[DFT (LDA)] Sr3MgPtO6 [R-3c], uniaxially strained by +0.8% along [1-100] (remark: doubtful: the differences between the cells may be largely numerical noise or rounding): harmonic mean of the directional hole effective masses = 1.716 m_0
[GLLB-SC] BiInGa2O6 [R3], applied [1-100]–[0001] shear of +1.2%: theoretical VBM–CBM gap = 3.35 eV